Formula  Space group  System  Functional  Relative enthalpy ΔH vs. the P4/mmm polymorph [meV per atom]
Pb2ZrTiO6  Fm-3m, No. 225  at 2.5 GPa  PBEsol  -21.45
Mg2ZrTiO6  P4/mmm, No. 123  at 5 GPa, relaxed from the Cmmm structure  SevenNet-0 (machine-learned potential)  0.000